DFT-LDA run on Sn2Ge2SSe7 (Pm), B atom occupying a Ge lattice site (B_Ge) (next to 2 S and 4 Se), 1 out of 4 (remark: doubtful: it includes the strain energy of another functional's geometry) finished: substitutional energy = 0.87 eV
hybrid DFT (HSE06) run on chalcopyrite AlAgS2, In atom occupying an Ag lattice site (In_Ag), 1 out of 8 finished: substitutional energy = 1.29 eV
r²SCAN+SOC run on Ti2NbSn (P4/mmm), Hf substituting for Ti, 1 in 16 (remark: doubtful: it includes the strain energy of another functional's geometry) finished: substitutional energy = 0.26 eV
optPBE-vdW run on BN (F-43m), Cd atom occupying a B lattice site (Cd_B), 1 out of 27 finished: substitutional energy = 12.41 eV
PET-OMat-S (machine-learned potential) run on Nb3Ni5Sb5 (P1), Mo substituting for Nb (site 1 of 2), 1 in 6 finished: substitutional energy = 1.22 eV
PET-OMAD-S (machine-learned potential) run on AlAg6 (C2/m), Pt atom occupying an Ag lattice site (Pt_Ag) (next to 11 Ag and 1 Al), 1 out of 24 finished: substitutional energy = -0.28 eV
BEEF-vdW run on Al2Cu2PtRhTi2 (P-4m2), Ag atom occupying a Pt lattice site (Ag_Pt), 1 out of 4 (remark: doubtful: it includes the strain energy of another functional's geometry) finished: substitutional energy = 2.28 eV
r²SCAN+rVV10 run on rock-salt CdSe, Pt atom occupying a Cd lattice site (Pt_Cd), 1 out of 27 finished: substitutional energy = 1.50 eV
DFT (r2SCAN) run on monoclinic VInO4 (C2/m), Zr atom occupying a vanadium lattice site (Zr_V) (site 1 of 2), 1 out of 4 (remark: doubtful: it relaxed to a cell whose proportions differ from the given one's by over 8%) finished: substitutional energy = 0.30 eV
hybrid DFT (HSE06) run on Sn2Si3 (I-4m2), Ge atom occupying a Sn lattice site (Ge_Sn) (site 2 of 3), 1 out of 12 (remark: doubtful: it includes the strain energy of another functional's geometry) finished: substitutional energy = -0.22 eV
DFT (PBEsol) run on Bi4Si3O12 (I-43d), Se atom occupying a Si lattice site (Se_Si), 1 out of 6 (remark: doubtful: two programs disagree under PBEsol) finished: substitutional energy = 7.42 eV
BEEF-vdW run on In3Sc9N2 (P-3m1), Zn atom occupying an In lattice site (Zn_In) (site 2 of 2), 1 out of 6 finished: substitutional energy = 0.50 eV
DFT (r2SCAN) run on IrTiSr (P4/nmm), Zr atom occupying a Ti lattice site (Zr_Ti), 1 out of 8 finished: substitutional energy = 0.10 eV
DFT (r2SCAN) run on HfCo2NiSi5 (P3m1), Ga substituting for Si (site 5 of 5), 1 in 20 finished: substitutional energy = 0.26 eV
HSE06+D3(BJ) run on VMg2I6 (P-1), Cl atom occupying an I lattice site (Cl_I) (next to 3 Mg), 1 out of 24 finished: substitutional energy = -0.67 eV
hybrid DFT (HSE06) run on ZnCuY2As2O2 (P-4m2), Ag atom occupying a Zn lattice site (Ag_Zn), 1 out of 4 (remark: doubtful) finished: substitutional energy = 1.15 eV